First-principles data

Task: estimate the PET-OMat-S (machine-learned potential) result for Sc substituting for Y (17-fold site) in YSi3 (I4/mmm) (1 in 8).
Answer: substitution energy 0.42 eV

Task: estimate the DFT-LDA result for Nb substituting for Si in Ba3SiO5 (I4/mcm) (1 in 4) (remark: doubtful: it includes the strain energy of another functional's geometry).
Answer: substitution energy 3.67 eV

Q: What does MACE-MPA-0 (machine-learned potential) give for Nb_Ga in L21 Co₂MnGa (on 1 of 8 sublattice sites)?
A: The substitution energy is 0.73 eV.

Task: estimate the rev-vdW-DF2 result for As_Ga in Ta₂GaC MAX phase (on 1 of 8 sublattice sites) (remark: doubtful: it includes the strain energy of another functional's geometry).
Answer: substitution energy 0.49 eV

Q: What does r²SCAN+rVV10 give for Zn_Al in MoRu₃Al₂ (P4/mmm, No. 123) (on 1 of 8 sublattice sites)?
A: The substitution energy is 1.64 eV.

Q: What does HSE06 hybrid DFT give for Ge_Cd in rock-salt cadmium oxide (on 1 of 16 sublattice sites)?
A: The substitution energy is 0.24 eV.

Q: What does MACE-MPA-0 (machine-learned potential) give for Cu_Mg in inverse spinel magnesium indium oxide (Imma, No. 74) (on 1 of 4 sublattice sites)?
A: The substitution energy is 4.98 eV.

Task: estimate the GGA-PBEsol result for Cr substituting for Pd in TaPd2 (Immm) (1 in 18).
Answer: substitution energy 1.87 eV

Q: What does r²SCAN+D3(BJ) give for Te_Se (site 5 of 5) in HfPt₂SSe₅ (P3m1, No. 156) (on 1 of 20 sublattice sites)?
A: The substitution energy is 0.96 eV.

Q: What does HSE06 hybrid DFT give for Na substituting for Si in stishovite (SiO2) (P42/mnm) (1 in 16) (remark: doubtful)?
A: The substitution energy is 13.42 eV.

Q: What does r2SCAN meta-GGA give for Pb_In in Au₄Zn₃In (Pmma, No. 51) (on 1 of 4 sublattice sites) (remark: doubtful: it includes the strain energy of another functional's geometry)?
A: The substitution energy is 0.89 eV.

Q: What does PET-OMat-S (machine-learned potential) give for Ir substituting for Pt (next to 5 Al and 7 Pt) in Pt5Al3 (Pbam) (1 in 20)?
A: The substitution energy is 0.58 eV.